Computed values

With r²SCAN, we obtain for Y24Al7MoO48 [P1] an E_form of -3.67 eV/atom. With r²SCAN, we obtain for Ti3NbIn2 [No. 65] a mass density of 7.01 g/cm3, an E_hull (compound itself excluded from the hull) of -9 meV per atom, an atomization energy per atom of 4.44 eV/atom and an electronic DOS g(E_F) of 0.56 per eV per atom. With r²SCANh, we obtain for half-Heusler MgNiSb [F-43m] an E_form of -0.47 eV/atom. Calculations on a neutral S monovacancy in CuHg2GaS4 [No. 82] (S-rich) with r²SCAN yield an E_f of 1.88 eV. Calculations on CsBe4(BO3)3 [No. 62] with r²SCAN yield an E_form of -2.78 eV/atom. With r²SCAN, we obtain for the (101) facet of Sc5Ge4 [No. 62] a γ_surf of 1.27 J m⁻². Calculations on Ni7GeSi16 [Fm-3m] with r²SCAN yield a mass density of 4.73 g/cm3, an E_hull (compound itself excluded from the hull) of 133 meV per atom, an atomization energy per atom of 4.80 eV/atom and an electronic DOS g(E_F) of 0.27 per eV per atom. With r²SCAN, we obtain for Sr2Bi2S5 [P-3m1] a G of 18 GPa and a Young modulus of 45 GPa. With NEVPT2, we obtain for HgCd2SeS2 [No. 44] a Co²⁺ ⁴T_1(F) absorption band energy of 0.702 eV and a Co²⁺ ⁴A_2 → ⁴T_1(P) transition energy of 2.27 eV. Calculations on WAl15Bi8As8 [No. 5] with r²SCAN+rVV10 yield a mass density of 5.51 g/cm3, an E_hull (compound itself excluded from the hull) of 209 meV per atom and an atomization energy per atom of 3.55 eV/atom. Calculations on UHfZr2N4 [R3m] with r²SCAN yield a G of 147 GPa and a Young modulus of 367 GPa. With r²SCAN, against HSE06's band edges, we obtain for Sc at the Ti position in perovskite calcium titanium trioxide [No. 62] a donor level below the CBM of 3.33 eV, a defect acceptor level above the valence band edge of 0.59 eV and a trap depth of the deepest defect level, relative to the nearest band edge of 0.59 eV. With HSE, we obtain for HfGe16Si15S48 [P1] a calculated band-gap energy (incl. SOC) of 2.91 eV. Calculations on BeCdGe2P4 [No. 121] with r²SCAN yield a bulk modulus B of 82 GPa. Calculations on HfS3 [P21/m] (wavelength: 589) with HSE06 with independent particles, at long wavelengths yield a static refractive index (HSE06, independent-particle approximation) of 2.61 and a long-wavelength birefringence in the independent-particle approximation with HSE06 bands of 0.261. Calculations on the (10-11) surface of Nd2InTe [R-3m] with r²SCAN+rVV10 yield a γ_surf of 1.03 J m⁻².